First-principles data

formula; case; functional; remark; isotropic ²⁷Al hyperfine coupling a [MHz]; axial ²⁷Al hyperfine coupling b (A∥ = a + 2b) [MHz]
w-AlN; vacancy–Zr complex (V_Al–Zr_Al), charge +1, spin 3/2, about Cs symmetry, nucleus: Al with 4 N at 1.87 to 1.88 Å, 1.88 Å from the atom with the most spin, mean of 2 alike; r2SCAN on HSE06 geometries; "the ground state is unsure; the isotropic part lacks core polarization"; -9.98; 0.28